Relaxed structures from a DFT study of O on As's site in Ga3AlAs4 (P-43m)

They can include metastable forms and reference structures, such as a clean host or a free molecule. Learned potentials proposed many of the starting structures, and made any amorphous part.

A periodic cell (Al6As23Ga18O, charge +1), relaxed in r2SCAN with forces of up to 0.12 eV/Å left:
48
Lattice="-5.6712 -5.6712 5.6712 -5.6712 5.6712 5.6712 -5.6712 0 -11.3425" pbc="T T T"
As -6.964 -1.316 -9.957
Ga -8.505 -0.097 -8.49
As -9.926 -1.53 -7.015
As -7.115 1.34 -7.046
Al -11.313 -0.001 -5.686
Ga -8.536 2.833 -5.68
Ga -8.615 -3.102 -5.582
Al -5.669 -0.071 -5.641
Al -10.986 -5.473 -5.478
O -9.682 -4.548 -4.554
As -7.163 -1.532 -4.277
As -9.949 1.421 -4.238
As -4.252 1.374 -4.213
Ga -8.487 0 -2.885
Ga -2.761 -0.006 -2.779
Ga -11.38 2.858 -2.822
Ga -11.609 -2.608 -2.589
As -9.922 4.336 -1.521
As -15.607 -1.383 -1.39
As -9.862 -1.428 -1.414
As -4.23 -1.41 -1.41
As -12.78 1.369 -1.435
As -7.081 1.405 -1.435
Ga -8.483 2.894 -0.07
Ga -8.503 -2.917 0.003
Al -11.319 0.005 -0.022
Al -5.666 -0.009 0.006
As -12.759 -1.413 1.362
As -7.098 -1.447 1.393
As -9.907 1.458 1.373
As -7.063 4.283 1.391
As -4.258 1.385 1.469
Ga -14.28 0.097 2.57
Ga -11.35 -2.826 2.832
Ga -5.689 -2.85 2.832
Ga -8.508 -0.001 2.797
Ga -11.322 2.846 2.835
Ga -5.684 2.857 2.843
As -12.823 1.4 4.134
As -9.907 -1.432 4.241
As -7.077 1.402 4.241
As -6.958 -4.29 4.35
Al -11.348 0.017 5.601
Ga -8.516 -2.915 5.653
Ga -8.427 2.886 5.662
As -7.119 -1.417 7.027
As -9.918 1.459 7.038
Ga -8.553 -0.009 8.472

A periodic cell (Al6As23Ga18O, atomic moments summing to 0.5 μB), relaxed in r2SCAN with forces of up to 0.27 eV/Å left:
48
Lattice="-5.6712 -5.6712 5.6712 -5.6712 5.6712 5.6712 -5.6712 0 -11.3425" pbc="T T T"
As -6.984 -1.317 -9.934
Ga -8.496 -0.039 -8.493
As -7.02 1.392 -7.162
Al -5.707 -0.085 -5.68
Ga -8.468 2.833 -5.704
Ga -8.772 -2.959 -5.584
Al -11.165 -5.338 -5.488
O -10.301 -3.943 -4.624
As -7.188 -1.525 -4.269
As -4.257 1.348 -4.257
As -9.927 1.415 -4.257
Ga -11.262 -2.954 -3.1
Ga -14.166 -0.036 -2.816
Ga -8.505 -0.022 -2.849
Ga -2.813 -0.034 -2.817
Ga -11.371 2.837 -2.804
Ga -5.648 2.797 -2.844
As -9.927 -1.525 -1.529
As -4.267 -1.428 -1.421
As -12.834 1.401 -1.353
As -7.082 1.394 -1.427
As -9.91 4.215 -1.403
As -15.602 -1.312 -1.3
Al -11.348 -0.081 -0.058
Ga -8.522 -2.894 -0.032
Al -5.676 -0.005 0.017
Ga -8.478 2.812 0.011
As -12.728 -1.463 1.412
As -7.116 -1.446 1.392
As -9.928 1.368 1.378
As -7.057 4.258 1.419
As -4.262 1.422 1.464
Ga -5.699 -2.856 2.811
Ga -14.209 -0.019 2.781
Ga -8.508 -0.013 2.824
Ga -11.354 2.789 2.821
Ga -5.659 2.893 2.9
As -9.926 -1.43 4.245
As -12.755 1.371 4.243
As -7.093 1.432 4.247
As -7.07 -4.263 4.271
As -4.306 -1.436 4.252
Ga -8.529 -2.86 5.651
Al -11.307 0.006 5.673
Al -5.687 0.017 5.663
Ga -8.454 2.893 5.674
As -7.098 -1.434 7.045
As -9.873 1.43 7.095

A periodic cell (Al6As23Ga18O, charge -3), relaxed in r2SCAN with forces of up to 0.29 eV/Å left:
48
Lattice="-5.6712 -5.6712 5.6712 -5.6712 5.6712 5.6712 -5.6712 0 -11.3425" pbc="T T T"
As -7.013 -1.286 -9.928
Ga -8.558 -0.039 -8.41
As -7.107 1.425 -7.088
As -9.824 -1.551 -6.953
Al -11.299 -0.086 -5.659
Al -5.786 -0.076 -5.682
Ga -8.482 2.846 -5.63
O -10.533 -4.018 -5.168
Ga -8.608 -3.594 -5.141
As -4.336 1.411 -4.304
As -12.567 -1.605 -4.192
As -7.195 -1.519 -4.242
As -9.945 1.43 -4.227
Ga -10.85 -3.473 -2.964
Ga -14.028 -0.097 -2.872
Ga -2.908 0.013 -2.909
Ga -5.684 -2.788 -2.793
Ga -8.517 -0.013 -2.807
Ga -11.348 2.881 -2.803
As -9.89 4.397 -1.502
As -9.927 -1.468 -1.437
As -15.572 -1.356 -1.382
As -4.236 -1.387 -1.392
As -12.757 1.394 -1.384
As -7.089 1.439 -1.409
As -7.055 -4.21 -1.34
Ga -8.547 2.896 -0.054
Ga -8.496 -2.784 0.033
Al -11.323 -0.059 -0.014
Al -5.664 0.045 0.02
As -9.939 1.45 1.41
As -4.234 1.441 1.438
As -7.089 4.259 1.415
As -7.053 -1.381 1.455
As -12.821 -1.327 1.488
Ga -14.312 0.557 2.659
Ga -11.378 -2.799 2.812
Ga -8.496 0.055 2.849
Ga -5.609 -2.797 2.894
Ga -5.645 2.868 2.872
As -7.189 -4.232 4.125
As -9.922 -1.398 4.265
As -7.048 1.426 4.3
Al -5.666 -5.441 5.564
Ga -8.448 -2.799 5.683
Al -11.312 0.033 5.701
Ga -8.436 2.897 5.715
As -9.846 1.416 7.122

A periodic cell (Al6As23Ga18O, charge -2, atomic moments summing to 0.6 μB), relaxed in r2SCAN with forces of up to 0.20 eV/Å left:
48
Lattice="-5.6712 -5.6712 5.6712 -5.6712 5.6712 5.6712 -5.6712 0 -11.3425" pbc="T T T"
As -7.016 -1.317 -9.92
Ga -8.529 -0.065 -8.416
As -7.072 1.408 -7.111
As -9.86 -1.555 -6.955
Al -5.742 -0.082 -5.689
Al -11.31 -0.069 -5.637
Ga -8.469 2.866 -5.648
Ga -8.705 -3.325 -5.317
O -10.588 -3.997 -4.99
As -4.319 1.411 -4.296
As -12.617 -1.565 -4.188
As -7.158 -1.525 -4.244
As -9.915 1.417 -4.237
Ga -10.973 -3.318 -3.035
Ga -2.896 0.004 -2.892
Ga -5.667 -2.835 -2.794
Ga -14.06 -0.065 -2.842
Ga -8.485 -0.023 -2.823
Ga -11.324 2.873 -2.799
As -9.902 -1.499 -1.473
As -9.871 4.377 -1.495
As -4.234 -1.403 -1.396
As -15.582 -1.331 -1.357
As -12.76 1.405 -1.368
As -7.073 1.428 -1.419
Ga -8.517 2.883 -0.05
Ga -8.474 -2.83 0.008
Al -11.318 -0.072 -0.03
Al -5.658 0.029 0.022
As -7.06 -1.402 1.442
As -9.915 1.426 1.396
As -7.079 4.253 1.428
As -12.816 -1.312 1.473
As -4.235 1.42 1.467
Ga -14.336 0.537 2.636
Ga -11.372 -2.79 2.812
Ga -8.489 0.029 2.848
Ga -5.638 -2.825 2.876
Ga -5.646 2.87 2.893
As -7.175 -4.248 4.16
As -9.917 -1.408 4.272
As -12.707 1.414 4.316
As -7.049 1.412 4.298
Al -5.67 -5.431 5.643
Ga -8.468 -2.821 5.692
Al -11.3 0.016 5.712
Ga -8.442 2.881 5.708
As -9.85 1.417 7.127

A periodic cell (Al6As23Ga18O, charge +1), relaxed in r2SCAN with forces of up to 0.21 eV/Å left:
48
Lattice="-5.6712 -5.6712 5.6712 -5.6712 5.6712 5.6712 -5.6712 0 -11.3425" pbc="T T T"
As -7.052 -1.332 -9.911
Ga -8.549 -0.068 -8.446
As -7.096 1.381 -7.102
Ga -8.55 2.843 -5.7
Ga -8.681 -2.988 -5.565
Al -5.739 -0.042 -5.639
Al -11.14 -5.417 -5.401
O -10.04 -4.316 -4.321
As -7.195 -1.501 -4.236
As -9.966 1.41 -4.241
As -4.305 1.397 -4.214
Ga -11.299 -2.978 -2.953
Ga -5.697 -2.851 -2.836
Ga -8.544 -0.008 -2.829
Ga -2.839 -0.005 -2.767
Ga -11.416 2.843 -2.819
Ga -5.737 2.853 -2.821
As -7.181 -4.252 -1.47
As -9.951 -1.504 -1.48
As -9.989 4.295 -1.452
As -4.291 -1.419 -1.393
As -12.846 1.38 -1.389
As -7.127 1.41 -1.409
As -15.651 -1.324 -1.318
Ga -8.559 -2.865 0.014
Al -11.376 -0.044 -0.048
Al -5.709 0.003 0.036
Ga -8.524 2.865 -0.017
As -12.836 -1.39 1.386
As -7.13 -1.444 1.422
As -9.963 1.41 1.377
As -7.119 4.28 1.43
As -4.298 1.414 1.495
Ga -14.318 0.069 2.729
Ga -5.727 -2.88 2.842
Ga -8.545 -0.003 2.825
Ga -5.72 2.885 2.897
As -4.34 -1.497 4.323
As -9.967 -1.42 4.253
As -7.13 1.416 4.262
As -7.052 -4.27 4.361
Al -11.39 0.003 5.646
Ga -8.566 -2.867 5.677
Al -5.721 0.002 5.686
Ga -8.496 2.873 5.683
As -7.091 -1.487 7.069
As -9.934 1.414 7.078
Ga -8.537 -0.062 8.508

A periodic cell (Al6As23Ga18O, atomic moments summing to 0.5 μB), relaxed in r2SCAN with forces of up to 0.26 eV/Å left:
48
Lattice="-5.6712 -5.6712 5.6712 -5.6712 5.6712 5.6712 -5.6712 0 -11.3425" pbc="T T T"
As -7.006 -1.329 -9.932
Ga -8.494 -0.04 -8.471
As -7.052 1.407 -7.112
As -9.937 -1.472 -7.046
Al -5.697 -0.04 -5.663
Ga -8.495 2.852 -5.696
Ga -8.663 -3.001 -5.562
Al -11.105 -5.414 -5.431
O -10.025 -4.304 -4.361
As -12.724 -1.462 -4.268
As -7.148 -1.493 -4.265
As -9.926 1.417 -4.256
As -4.261 1.404 -4.241
Ga -11.233 -2.994 -3.001
Ga -14.159 -0.038 -2.834
Ga -8.502 -0.013 -2.847
Ga -2.8 0.01 -2.795
Ga -11.363 2.851 -2.825
As -9.926 -1.488 -1.49
As -9.929 4.301 -1.462
As -4.252 -1.407 -1.412
As -12.79 1.407 -1.396
As -7.086 1.415 -1.424
As -15.608 -1.326 -1.331
Ga -8.513 -2.867 -0.025
Al -11.34 -0.042 -0.05
Al -5.671 0.01 0.023
Ga -8.492 2.872 -0.03
As -12.786 -1.383 1.404
As -7.1 -1.44 1.407
As -9.92 1.418 1.372
As -7.072 4.281 1.417
As -4.253 1.428 1.466
Ga -14.335 0.124 2.658
Ga -5.683 -2.855 2.839
Ga -11.358 -2.816 2.829
Ga -8.506 0.009 2.818
Ga -11.337 2.826 2.828
Ga -5.669 2.89 2.884
As -9.925 -1.411 4.248
As -12.804 1.398 4.184
As -7.015 -4.267 4.334
As -7.086 1.429 4.257
Al -11.346 0.022 5.641
Ga -8.508 -2.848 5.663
Al -5.671 0 5.67
Ga -8.462 2.888 5.679
As -9.896 1.43 7.081

A periodic cell (Al6As23Ga18O, charge -1), relaxed in r2SCAN with forces of up to 0.44 eV/Å left:
48
Lattice="-5.6712 -5.6712 5.6712 -5.6712 5.6712 5.6712 -5.6712 0 -11.3425" pbc="T T T"
As -7.136 -1.446 -9.872
Ga -8.571 -0.15 -8.354
As -7.14 1.373 -7.061
As -9.869 -1.657 -6.841
Al -5.606 -0.024 -5.749
Ga -8.519 2.854 -5.664
Al -11.319 -0.068 -5.641
Al -11.431 -5.465 -5.387
Ga -8.371 -3.295 -5.247
As -6.986 -1.449 -4.295
As -9.914 1.402 -4.25
O -10.743 -4.358 -4.208
Ga -11.45 -3.055 -2.998
Ga -8.451 -0.058 -2.9
Ga -14.183 -0.003 -2.769
Ga -2.827 0.005 -2.832
Ga -11.295 2.879 -2.821
As -9.805 4.46 -1.658
As -9.884 -1.594 -1.593
As -4.21 -1.416 -1.389
As -12.674 1.39 -1.423
As -7.075 1.399 -1.446
As -15.656 -1.277 -1.244
Al -11.248 -0.122 -0.137
Ga -8.506 2.924 -0.13
Ga -8.445 -2.875 -0.047
Al -5.661 0.011 0.03
As -9.888 1.417 1.31
As -9.906 -4.254 1.39
As -12.721 -1.397 1.352
As -7.066 -1.442 1.427
As -7.087 4.25 1.416
As -4.264 1.393 1.529
Ga -14.134 0.488 2.302
Ga -11.351 -2.828 2.798
Ga -8.496 0.013 2.797
Ga -11.266 2.838 2.835
Ga -5.66 -2.846 2.917
Ga -5.67 2.898 2.929
As -9.935 -1.417 4.239
As -12.715 1.404 4.194
As -7.117 -4.258 4.294
As -7.07 1.383 4.28
Ga -8.554 -2.851 5.691
Al -11.348 -0.005 5.66
Ga -8.501 2.796 5.705
As -7.137 -1.434 7.104
As -9.945 1.396 7.124

A periodic cell (Al6As23Ga18O, charge -2, atomic moments summing to 0.6 μB), relaxed in r2SCAN with forces of up to 0.40 eV/Å left:
48
Lattice="-5.6712 -5.6712 5.6712 -5.6712 5.6712 5.6712 -5.6712 0 -11.3425" pbc="T T T"
As -6.908 -1.25 -9.961
Ga -8.418 0.052 -8.487
As -7.02 1.426 -7.038
Al -11.096 -5.42 -5.791
Ga -8.668 -2.999 -5.799
Al -5.798 -0.104 -5.58
Al -11.312 -0.033 -5.619
Ga -8.436 2.854 -5.625
O -10.037 -4.163 -5.222
As -12.526 -1.611 -4.19
As -7.251 -1.586 -4.207
As -9.898 1.424 -4.215
As -4.33 1.408 -4.222
Ga -10.774 -3.385 -2.939
Ga -14.007 -0.112 -2.894
Ga -8.556 -0.05 -2.755
Ga -2.864 0.009 -2.838
Ga -11.3 2.887 -2.811
Ga -5.719 -2.876 -2.747
As -9.972 -1.462 -1.352
As -15.512 -1.412 -1.427
As -4.251 -1.408 -1.389
As -12.709 1.393 -1.434
As -7.098 1.419 -1.392
As -7.099 -4.271 -1.293
As -9.936 4.268 -1.315
Al -5.658 0.026 0.025
Ga -8.513 -2.807 0.067
Al -11.367 -0.035 0.068
Ga -8.517 2.829 0.051
As -4.207 1.434 1.418
As -7.075 -1.382 1.46
As -12.905 -1.266 1.548
As -9.941 1.412 1.478
As -7.064 4.256 1.459
Ga -11.406 -2.763 2.847
Ga -5.639 -2.829 2.825
Ga -8.497 0.026 2.896
Ga -14.537 0.365 2.888
Ga -5.622 2.838 2.868
As -7.097 -4.242 4.205
As -4.231 -1.372 4.205
As -9.913 -1.408 4.297
As -7.041 1.428 4.305
Ga -8.426 -2.796 5.692
Al -11.293 0.033 5.736
Ga -8.402 2.927 5.71
As -9.805 1.431 7.123

A periodic cell (Al6As23Ga18O, charge -1), relaxed in r2SCAN with forces of up to 0.21 eV/Å left:
48
Lattice="-5.6712 -5.6712 5.6712 -5.6712 5.6712 5.6712 -5.6712 0 -11.3425" pbc="T T T"
As -6.909 -1.254 -9.97
Ga -8.433 0.032 -8.512
As -7.033 1.405 -7.049
Ga -8.688 -3.006 -5.772
Al -11.095 -5.397 -5.746
Al -5.799 -0.1 -5.569
Al -11.303 -0.045 -5.636
Ga -8.451 2.889 -5.639
O -10.047 -4.153 -5.09
As -12.493 -1.641 -4.196
As -7.253 -1.586 -4.212
As -9.897 1.428 -4.244
As -4.345 1.432 -4.218
Ga -13.998 -0.133 -2.891
Ga -10.778 -3.405 -2.826
Ga -5.699 -2.869 -2.781
Ga -8.547 -0.033 -2.787
Ga -2.864 0.019 -2.838
Ga -11.312 2.881 -2.835
As -9.941 -1.474 -1.376
As -15.53 -1.388 -1.423
As -4.248 -1.411 -1.401
As -12.729 1.402 -1.443
As -7.098 1.416 -1.407
As -7.08 -4.249 -1.305
As -9.961 4.259 -1.315
Al -11.386 -0.033 0.036
Al -5.654 0.024 0.016
Ga -8.499 2.831 0.034
Ga -8.501 -2.809 0.077
As -9.93 1.402 1.445
As -4.212 1.443 1.414
As -7.07 4.259 1.449
As -7.061 -1.39 1.453
As -12.947 -1.212 1.543
Ga -5.623 -2.845 2.812
Ga -11.431 -2.735 2.857
Ga -8.49 0.022 2.883
Ga -5.63 2.844 2.869
Ga -14.555 0.38 3.011
As -7.077 -4.245 4.2
As -4.226 -1.39 4.202
As -9.902 -1.411 4.292
As -7.041 1.422 4.301
Ga -8.413 -2.816 5.681
Al -11.286 0.015 5.727
Ga -8.402 2.921 5.696
As -9.785 1.409 7.107

A periodic cell (Al6As23Ga18O, charge -1), relaxed in r2SCAN:
48
Lattice="-5.6712 -5.6712 5.6712 -5.6712 5.6712 5.6712 -5.6712 0 -11.3425" pbc="T T T"
As -7 -1.275 -9.9
Ga -8.541 -0.1 -8.385
As -7.174 1.414 -7.043
As -9.974 -1.559 -6.946
Al -5.702 -0.004 -5.705
Ga -8.579 2.872 -5.703
Ga -8.479 -3.095 -5.592
Al -11.025 -5.088 -5.084
As -7.109 -1.491 -4.282
As -9.939 1.411 -4.251
As -4.223 1.375 -4.257
Ga -11.519 -3.214 -3.211
Ga -8.548 -0.073 -2.853
Ga -5.667 2.796 -2.867
Ga -11.351 2.862 -2.865
Ga -2.761 0.017 -2.767
As -10.023 -1.616 -1.628
As -12.724 1.381 -1.478
As -9.903 4.364 -1.548
As -4.233 -1.405 -1.401
As -7.103 1.386 -1.444
As -15.711 -1.229 -1.224
Ga -8.559 -2.842 -0.082
Al -11.29 -0.094 -0.141
Ga -8.487 2.905 -0.073
Al -5.678 0.012 0.034
O -14.942 1.01 1.031
As -12.699 -1.467 1.335
As -9.924 1.418 1.318
As -7.129 -1.436 1.392
As -7.06 4.277 1.419
As -4.271 1.411 1.505
Ga -14.112 0.065 2.573
Ga -8.522 0.024 2.804
Ga -11.302 2.838 2.814
Ga -5.739 -2.853 2.863
Ga -5.64 2.919 2.929
As -9.959 -1.417 4.224
As -12.781 1.422 4.164
As -7.085 1.426 4.261
As -7.009 -4.259 4.399
Al -11.348 0.034 5.637
Ga -8.545 -2.828 5.677
Al -5.726 -0.029 5.727
Ga -8.431 2.905 5.712
As -7.2 -1.394 7.124
As -9.938 1.475 7.085
Ga -8.601 -0.013 8.544

A periodic cell (Al6As23Ga18O, charge -2, atomic moments summing to 0.6 μB), relaxed in r2SCAN with forces of up to 0.44 eV/Å left:
48
Lattice="-5.6712 -5.6712 5.6712 -5.6712 5.6712 5.6712 -5.6712 0 -11.3425" pbc="T T T"
As -6.939 -1.263 -9.973
Ga -8.45 0.046 -8.504
As -7.029 1.421 -7.086
Al -11.153 -5.417 -5.794
Ga -8.717 -2.995 -5.8
Ga -8.459 2.833 -5.658
Al -5.835 -0.113 -5.609
Al -11.35 -0.041 -5.63
O -10.169 -4.088 -5.188
As -12.553 -1.633 -4.212
As -7.287 -1.589 -4.219
As -9.93 1.421 -4.235
As -4.361 1.387 -4.245
Ga -10.715 -3.483 -3.051
Ga -14.028 -0.132 -2.915
Ga -2.895 -0.007 -2.862
Ga -5.743 -2.885 -2.775
Ga -8.59 -0.051 -2.768
Ga -11.335 2.871 -2.816
As -10.009 -1.493 -1.406
As -15.541 -1.401 -1.427
As -4.282 -1.417 -1.405
As -12.758 1.375 -1.431
As -7.121 1.41 -1.413
As -7.113 -4.271 -1.3
As -9.959 4.251 -1.325
Ga -8.559 -2.814 0.042
Al -11.381 -0.059 0.04
Al -5.686 0.02 0.01
Ga -8.536 2.814 0.036
As -7.108 -1.395 1.432
As -4.241 1.433 1.406
As -7.089 4.248 1.439
As -12.915 -1.297 1.52
As -9.964 1.395 1.455
Ga -11.422 -2.78 2.826
Ga -5.669 -2.837 2.801
Ga -8.515 0.019 2.879
Ga -14.495 0.308 2.899
Ga -5.648 2.844 2.861
As -7.133 -4.25 4.178
As -4.268 -1.375 4.186
As -9.941 -1.412 4.275
As -7.067 1.428 4.292
Ga -8.46 -2.801 5.671
Al -11.311 0.025 5.722
Ga -8.435 2.918 5.696
As -9.826 1.418 7.112

A periodic cell (Al12As47Ga36O, charge +1), relaxed in r2SCAN:
96
Lattice="5.6712 11.3425 5.6712 5.6712 5.6712 -11.3425 -5.6712 11.3425 -5.6712" pbc="T T T"
As 1.404 15.657 -12.853
As 4.241 12.745 -12.768
Ga 2.833 14.214 -11.386
Al 5.628 17.017 -11.377
Al 0.013 17.005 -11.343
Ga 2.835 19.809 -11.337
As 4.213 9.952 -9.958
As 1.383 12.791 -9.953
As 7.078 12.764 -9.932
As -1.43 15.591 -9.939
As 4.239 15.605 -9.933
As 1.404 18.417 -9.918
As 4.255 21.246 -9.943
Ga 2.803 11.393 -8.503
Ga -0.036 14.186 -8.491
Ga 5.675 14.193 -8.513
Ga 2.82 17 -8.494
Ga 5.675 19.826 -8.52
Ga 2.835 22.664 -8.52
Ga 5.653 25.512 -8.518
Ga 5.397 8.781 -8.234
As 4.211 7.059 -7.062
As 1.423 9.911 -7.104
As 7.116 9.963 -7.052
As -1.438 12.704 -7.086
As 4.255 12.775 -7.088
As 1.392 15.587 -7.074
As 7.096 15.605 -7.082
As 4.251 18.416 -7.095
As 7.099 21.242 -7.097
As 1.41 21.258 -7.092
As 4.255 24.082 -7.099
Al 0.012 11.318 -5.689
Ga 2.822 14.172 -5.665
Ga 8.579 14.243 -5.679
Al -0.067 16.96 -5.657
Al 5.666 17.009 -5.674
Ga 2.806 19.808 -5.683
Ga 8.514 19.801 -5.697
Al 5.672 22.661 -5.689
Ga 2.829 25.498 -5.684
Ga 2.805 8.515 -5.619
Al 5.674 11.394 -5.638
Ga -2.951 13.913 -5.58
Al -5.312 11.508 -5.503
O -4.009 12.43 -4.58
As -1.436 9.916 -4.304
As 1.4 12.748 -4.261
As 7.139 12.805 -4.256
As -1.515 15.486 -4.251
As 4.253 15.588 -4.265
As 10.06 15.699 -4.283
As 7.089 18.424 -4.261
As 4.252 21.233 -4.288
As 1.394 7.055 -4.212
As 4.26 9.938 -4.246
As 1.375 18.397 -4.246
Ga -2.95 11.417 -3.093
Ga 8.512 16.988 -2.88
Ga 2.843 22.637 -2.865
Ga 2.833 5.616 -2.782
Ga -0.025 8.52 -2.823
Ga 5.661 8.496 -2.829
Ga 2.828 11.351 -2.834
Ga -0.007 14.169 -2.832
Ga 5.669 14.174 -2.84
Ga 2.824 16.989 -2.848
Ga 5.662 19.834 -2.848
Ga -0.003 19.859 -2.822
As -1.508 12.742 -1.518
As 4.236 7.081 -1.401
As 1.403 9.936 -1.419
As 4.255 12.755 -1.418
As 1.411 15.58 -1.417
As 7.101 15.59 -1.433
As -1.406 18.425 -1.416
As 4.259 18.397 -1.435
As 1.429 21.28 -1.402
As 1.4 4.152 -1.343
Al 0.014 5.673 -0.007
Ga 2.827 8.521 0.006
Al 5.677 11.341 -0.006
Ga 2.83 14.162 0.001
Al 0.006 17 -0.002
Al 5.679 16.995 -0.01
Ga 2.837 19.815 -0.041
As 4.266 9.93 1.416
As 1.426 12.732 1.418
As 7.092 12.746 1.418
As 4.262 15.582 1.408
As 1.416 18.427 1.41
Ga 2.84 5.688 2.813
Ga 5.657 14.156 2.836
Ga 2.83 16.994 2.816
Ga 2.888 11.334 2.88
As 4.378 12.724 4.349

A periodic cell (Al12As47Ga36O, charge -1), relaxed in r2SCAN with forces of up to 0.18 eV/Å left:
96
Lattice="5.6712 11.3425 5.6712 5.6712 5.6712 -11.3425 -5.6712 11.3425 -5.6712" pbc="T T T"
O 0.557 18.325 -15.55
Ga 0.023 14.24 -14.153
As 1.524 15.79 -12.973
As 4.244 24.079 -12.76
Ga 2.829 14.269 -11.47
Al 0.042 16.968 -11.406
Ga 2.837 19.83 -11.398
Al -0.026 11.366 -11.329
Ga -2.846 14.164 -11.321
Al 5.577 5.88 -11.073
As 4.235 9.906 -9.985
As 1.443 12.802 -9.983
As 4.26 15.599 -9.962
As 1.421 18.41 -9.959
As 4.239 21.263 -9.96
As -1.393 15.588 -9.936
As 7.086 24.124 -9.911
Ga 5.545 8.287 -8.692
Ga 2.851 11.339 -8.554
Ga 0.015 14.173 -8.513
Ga 5.669 14.155 -8.549
Ga 2.845 17.008 -8.53
Ga 8.497 17.006 -8.505
Ga 0.018 19.824 -8.519
Ga 5.647 19.845 -8.528
Ga 2.844 22.684 -8.521
Ga 8.498 22.685 -8.504
Ga -2.846 11.336 -8.441
As 7.047 9.772 -7.244
As 4.216 7.02 -7.082
As 1.473 9.887 -7.113
As -1.355 12.726 -7.084
As 4.265 12.737 -7.114
As 1.434 15.601 -7.087
As 7.07 15.574 -7.107
As 4.249 18.422 -7.089
As 9.901 18.421 -7.074
As 1.424 21.265 -7.088
As 7.033 21.284 -7.099
As 4.251 24.123 -7.094
Al 5.682 11.241 -5.768
Ga 2.842 8.446 -5.65
Ga -2.843 8.548 -5.66
Al 0.06 11.285 -5.71
Ga 8.483 14.147 -5.684
Ga 2.844 14.155 -5.679
Al 5.672 17 -5.682
Ga 2.842 19.85 -5.658
Ga 8.458 19.852 -5.713
Al 0.034 17.023 -5.643
Ga -2.698 13.748 -5.254
As -1.394 9.948 -4.274
As 4.27 9.894 -4.272
As 1.427 12.745 -4.256
As 7.061 12.694 -4.304
As 4.257 15.587 -4.264
As 7.076 18.417 -4.259
As 1.43 7.021 -4.201
As -1.346 15.578 -4.235
As 9.871 15.559 -4.247
As 1.422 18.471 -4.196
As 4.241 21.277 -4.229
Ga -2.794 11.842 -3.354
Ga 2.848 11.319 -2.851
Ga 5.656 14.131 -2.86
Ga -2.822 16.958 -2.857
Ga -0.007 8.499 -2.846
Ga 0.074 14.211 -2.781
Ga 2.867 17.025 -2.824
Ga 8.457 16.956 -2.823
Ga 5.672 19.842 -2.836
Ga 0.043 2.831 -2.747
Ga 2.843 5.554 -2.738
Ga 0.005 19.917 -2.744
As -1.401 12.767 -1.464
As -1.396 7.066 -1.421
As 4.278 7.065 -1.408
As 1.435 9.902 -1.425
As 4.254 12.732 -1.412
As 1.48 15.622 -1.372
As 7.041 15.555 -1.405
As 4.257 18.446 -1.393
As 1.354 21.407 -1.253
As 1.533 4.048 -1.217
Al 0.045 5.606 -0.032
Ga 2.853 8.485 0.006
Al 0 11.337 -0.044
Al 5.682 11.335 0.014
Ga 2.873 14.17 0.033
Al 0.014 17.026 0.013
Al 5.658 16.999 0.025
As 1.428 7.052 1.402
As 4.26 9.922 1.43
As 1.406 12.75 1.404
As 7.087 12.744 1.45
As 4.283 15.579 1.473

A periodic cell (Al12As47Ga36O, atomic moments summing to 0.5 μB), relaxed in r2SCAN with forces of up to 0.15 eV/Å left:
96
Lattice="5.6712 11.3425 5.6712 5.6712 5.6712 -11.3425 -5.6712 11.3425 -5.6712" pbc="T T T"
O 1.03 18.763 -15.98
Ga 0.003 14.206 -14.178
As 4.246 12.773 -12.766
As 1.43 15.576 -12.733
As 4.267 18.394 -12.745
As 4.264 24.117 -12.746
Al 5.652 11.362 -11.358
Al 0.01 17.003 -11.352
Ga 2.844 19.822 -11.359
Al -0.024 11.354 -11.332
Ga 2.83 14.165 -11.305
Al 5.688 16.993 -11.322
Al 5.673 22.685 -11.339
Al 5.845 6.032 -11.164
As 4.247 9.924 -9.967
As 1.393 12.741 -9.878
As 7.088 12.751 -9.924
As -1.412 15.587 -9.926
As 4.261 15.586 -9.901
As 1.42 18.416 -9.926
As 7.101 18.429 -9.909
As 4.241 21.266 -9.939
As 7.082 24.114 -9.928
Ga 5.759 8.405 -8.769
Ga 2.842 11.319 -8.488
Ga 5.69 14.172 -8.49
Ga 2.826 16.999 -8.491
Ga 0.008 19.834 -8.502
Ga 5.652 19.846 -8.514
Ga 2.833 22.687 -8.514
Ga 8.498 22.691 -8.513
Ga -0.048 14.17 -8.445
As 4.335 7.079 -7.182
As 7.095 9.83 -7.188
As 1.413 9.915 -7.079
As 4.266 12.745 -7.083
As 1.4 15.59 -7.056
As 7.101 15.609 -7.073
As 4.241 18.428 -7.08
As 9.945 18.451 -7.066
As 1.412 21.269 -7.088
As 7.053 21.29 -7.099
As 4.25 24.114 -7.102
As -1.513 12.75 -7.005
Ga -2.84 8.533 -5.666
Ga 2.896 8.499 -5.715
Al -0.013 11.332 -5.657
Al 5.707 11.297 -5.726
Ga 2.839 14.165 -5.661
Ga 8.578 14.248 -5.657
Al 5.671 17.021 -5.667
Ga 2.806 19.831 -5.66
Ga 8.481 19.866 -5.709
Ga -3.101 14.075 -5.581
Al -0.055 16.97 -5.633
As 1.461 7.07 -4.277
As 4.285 9.919 -4.268
As 7.122 12.762 -4.3
As 4.254 15.598 -4.257
As 10.04 15.727 -4.269
As 7.091 18.44 -4.261
As 4.234 21.263 -4.251
As -1.394 9.903 -4.239
As 1.414 12.746 -4.249
As -1.519 15.502 -4.248
As 1.369 18.435 -4.215
Ga 5.679 14.16 -2.863
Ga 2.851 5.65 -2.827
Ga 0.037 8.494 -2.837
Ga -2.846 11.326 -2.845
Ga 2.849 11.328 -2.844
Ga -0.02 14.152 -2.827
Ga -2.827 17.015 -2.826
Ga 2.826 17.014 -2.836
Ga 8.515 17.007 -2.848
Ga 5.666 19.846 -2.841
Ga 0.011 19.919 -2.76
Ga 2.819 22.678 -2.824
As 1.374 4.254 -1.421
As 4.257 7.073 -1.401
As 1.44 9.916 -1.406
As 4.259 12.758 -1.427
As 1.401 15.593 -1.428
As 7.088 15.591 -1.434
As 4.237 18.443 -1.419
As 1.398 21.399 -1.299
Ga 2.852 8.501 0.022
Al 5.674 11.35 0
Ga 2.826 14.175 -0.015
Ga 8.499 14.174 -0.003
Al 5.678 17.026 -0.022
As 4.27 9.938 1.432
As 7.076 12.769 1.424
As 4.242 15.62 1.385
Ga 5.631 14.196 2.813
Ga 2.858 11.348 2.859
